Computed values

Within ωB97X-D3(BJ), gas-phase silyl group transfer between CoCl2 and SiH2Cl2 producing Co(SiHCl2)Cl and HCl (remark: a ground state's spin is unsure; an atom bridges the metal and another atom in the product) is found to have an interatomic distance R(Co-Si) of the newly created bond in the first product of 2.33 Å, a BO_Mayer(Co–Si) of the new bond in product 1 of 0.85 and a first product's Hirshfeld charge on cobalt of 0.34 e.